When In$_2$CTe in R3m (under biaxial strain of -2% in the (0001) plane) is calculated with PBE, the E$_{strain}$ is 8.426 meV per atom and the ⟨σ$_∥$⟩ (tension positive) is -2.676 GPa.
We ran MACE-MPA-0 (machine-learned potential) on HfNbTi$_2$Si$_4$ in Pmmm (+1.5% equibiaxial strain in (100), other strain components zero) and found that its E$_{strain}$ is 6.423 meV per atom and its ⟨σ$_∥$⟩ (tension positive) is 4.201 GPa.
When β-manganese(II) pyrovanadate (uniaxial strain ε = -2.4% along [010]) is calculated with MACE-MPA-0 (machine-learned potential), the E$_{strain}$ is 2.112 meV per atom and the σ$_{uniaxial}$ (tensile > 0) is -2.050 GPa.
When CsCl-type MnRh (under biaxial strain of -2% in the (001) plane) is calculated with MACE-MPA-0 (machine-learned potential), the E$_{strain}$ is 7.332 meV per atom and the ⟨σ$_∥$⟩ (tension positive) is -3.962 GPa.
When AgCl in F-43m (+2% uniaxial strain along [110]) is calculated with GFN1-xTB (tight binding), the E$_{strain}$ is 0.600 meV per atom and the σ$_{uniaxial}$ (tensile > 0) is 0.369 GPa.
We ran PBEsol on edgarbaileyite (Hg$_6$Si$_2$O$_7$) (under biaxial strain of -1% in the (010) plane) and found that its E$_{strain}$ is 1.788 meV per atom and its ⟨σ$_∥$⟩ (tension positive) is -1.700 GPa.
We ran PBEsol on TaWC$_2$ in P4/mmm (under biaxial strain of -1.5% in the (001) plane) (remark: doubtful) and found that its E$_{strain}$ is 14.96 meV per atom.
We ran PET-MAD-S 1.6 (machine-learned potential) on BiSbTe in P3m1 (+4.5% uniaxial strain along [1-100], other dimensions held) and found that its E$_{strain}$ is 10.53 meV per atom and its σ$_{uniaxial}$ (tensile > 0) is 2.117 GPa.
When Mg$_3$Zn$_5$O$_8$ in P3m1 (shear strain of +4.5% between the [11$\bar{2}$0] and [0001] directions) is calculated with rigid-ion Morse (force field), the E$_{strain}$ is 3.063 meV per atom and the tangential stress is 1.850 GPa.
When Sn5S3Se7 in P3m1 (-3% biaxial strain in the (0001) plane) is calculated with SevenNet-0+D3(BJ) (machine-learned potential), the E$_{strain}$ is 14.85 meV per atom and the ⟨σ$_∥$⟩ (tension positive) is -3.409 GPa.
When rutile stannic oxide (under biaxial strain of +2% in the (001) plane) is calculated with rigid-ion Morse (force field), the E$_{strain}$ is 11.74 meV per atom and the ⟨σ$_∥$⟩ (tension positive) is 7.612 GPa.
When rock-salt SnSe in Fm-3m (+2.4% biaxial strain in the (110) plane, other dimensions held) is calculated with rSCAN, the E$_{strain}$ is 11.54 meV per atom and the ⟨σ$_∥$⟩ (tension positive) is 2.733 GPa.
We ran MEAM (force field) on Mn$_3$Fe$_9$Co$_4$ in Pmmm (uniaxial strain ε = -0.75% along [001]) and found that its E$_{strain}$ is 0.228 meV per atom and its σ$_{uniaxial}$ (tensile > 0) is -0.845 GPa.
We ran EAM (force field) on W$_3$Re in Immm (uniaxial strain ε = -0.8% along [010]) and found that its E$_{strain}$ is 1.322 meV per atom and its σ$_{uniaxial}$ (tensile > 0) is -3.613 GPa.
When FePt$_2$Ni in P4/mmm (under biaxial strain of +3% in the (110) plane) is calculated with EAM (force field), the E$_{strain}$ is 19.11 meV per atom and the ⟨σ$_∥$⟩ (tension positive) is 8.086 GPa.
When HgZn$_7$SeTe$_7$ in Pm (uniaxial strain ε = -1% along [001]) is calculated with PET-OMat-S (machine-learned potential), the E$_{strain}$ is 0.729 meV per atom and the σ$_{uniaxial}$ (tensile > 0) is -0.786 GPa.
When In4AlP2Sb3 in Imm2 (+0.5% biaxial strain in the (001) plane) is calculated with LDA, the E$_{strain}$ is 0.331 meV per atom and the ⟨σ$_∥$⟩ (tension positive) is 0.366 GPa.
When a two-dimensional (2D) nanosheet of AlVSe$_4$ (in-plane ε$_{xx}$ = ε$_{yy}$ = +1.5%) is calculated with PET-OMAD-S (machine-learned potential), the E$_{strain}$ is 3.184 meV per atom and the mean in-plane 2D stress (positive = tensile) is 0.976 N/m.
When NiCoO$_2$ in R$\bar{3}$m (under biaxial strain of +2.25% in the (0001) plane) is calculated with PBEsol, the E$_{strain}$ is 8.638 meV per atom and the ⟨σ$_∥$⟩ (tension positive) is 6.676 GPa.
When SrZrGaSb in Amm2 (under uniaxial strain of +2% in the [100] direction, other dimensions fixed) is calculated with PBE (remark: doubtful), the E$_{strain}$ is 2.966 meV per atom.
We ran PBE on GeSi$_7$ in P$\bar{4}$3m (-3.6% equibiaxial strain in (001), other strain components zero) and found that its E$_{strain}$ is 37.07 meV per atom and its ⟨σ$_∥$⟩ (tension positive) is -8.500 GPa.
When W2Mo2Se7Te in P3m1 (+1% biaxial strain in the (0001) plane) is calculated with SevenNet-0+D3(BJ) (machine-learned potential), the E$_{strain}$ is 2.716 meV per atom and the ⟨σ$_∥$⟩ (tension positive) is 2.051 GPa.
When NiAuSn$_8$ in C222 (under biaxial strain of +1% in the (001) plane) is calculated with PBE (remark: doubtful), the E$_{strain}$ is 1.733 meV per atom.
We ran r²SCAN on strontium hafnium oxide in P4/mbm (uniaxial strain ε = -1.5% along [110]) and found that its E$_{strain}$ is 2.982 meV per atom and its σ$_{uniaxial}$ (tensile > 0) is -4.515 GPa.
When ScAl$_3$C$_3$ in P6$_3$/mmc (under biaxial strain of +0.75% in the (0001) plane) is calculated with PET-OMAD-S (machine-learned potential), the E$_{strain}$ is 1.745 meV per atom and the ⟨σ$_∥$⟩ (tension positive) is 3.189 GPa.
When Ti$_8$Al$_4$CN$_3$ in P2/m (+3% equibiaxial strain in (001), other strain components zero) is calculated with PET-OMAD-S (machine-learned potential), the E$_{strain}$ is 23.73 meV per atom and the ⟨σ$_∥$⟩ (tension positive) is 9.237 GPa.
We ran PBE on B1 tantalum monocarbide (under uniaxial strain of +3% in the [001] direction, other dimensions fixed) (remark: doubtful) and found that its E$_{strain}$ is 21.99 meV per atom.
We ran PBE on Na$_3$HfF$_8$ in Cmcm (under biaxial strain of -1.5% in the (010) plane) and found that its E$_{strain}$ is 2.125 meV per atom and its ⟨σ$_∥$⟩ (tension positive) is -1.024 GPa.
When Ba$_2$HfZrO$_6$ in Fm$\bar{3}$m (under biaxial strain of -3% in the (001) plane) is calculated with PBEsol, the E$_{strain}$ is 34.78 meV per atom and the ⟨σ$_∥$⟩ (tension positive) is -13.39 GPa.
We ran MACE-MPA-0 (machine-learned potential) on Y$_2$ZrO$_5$ in Pnma (uniaxial strain ε = +1% along [001]) and found that its E$_{strain}$ is 0.568 meV per atom and its σ$_{uniaxial}$ (tensile > 0) is 1.225 GPa.
When wurtzite CdSe in P63mc (+0.8% biaxial strain in the (11-20) plane) is calculated with bond-order (force field), the E$_{strain}$ is 0.986 meV per atom and the ⟨σ$_∥$⟩ (tension positive) is 0.701 GPa.
When a two-dimensional (2D) nanosheet of In$_2$SeS (in-plane ε$_{xx}$ = ε$_{yy}$ = +2%) is calculated with LDA, the E$_{strain}$ is 6.318 meV per atom and the mean in-plane 2D stress (positive = tensile) is 1.479 N/m.